Computed values

GGA-PBEsol gives Al₂Rh₃Fe [P4/mmm] (ε_[100] = +1.5%, uniaxial) a computed band gap of 0.00 eV.